magnesium monoxide (MgO), silver-on-magnesium substitution ($\mathrm{Ag_{Mg}}$), charge +1, spin 1, about Oh symmetry, nucleus: Ag with 6 O at 2.15 Å, part of the defect and with the most spin by r2SCAN on HSE06 geometries (remark: transition-metal guests' couplings missed their lab check; the orbital term is left out, and may be large) => anisotropic ¹⁰⁷Ag hyperfine constant b (A$_{∥}$ = a + 2b) 0.00 MHz
4H-carborundum, silver-on-silicon substitution ($\mathrm{Ag_{Si}}$), 4H polytype, charge -2, spin 1/2, on the hexagonal site of Si, about C1 symmetry, nucleus: Ag with 4 C at 2.14 to 2.16 Å, part of the defect, 2.15 Å from the atom with the most spin by r2SCAN on HSE06 geometries (remark: transition-metal guests' couplings missed their lab check; the orbital term is left out, and may be large) => anisotropic ¹⁰⁷Ag hyperfine constant b (A$_{∥}$ = a + 2b) -19.2 MHz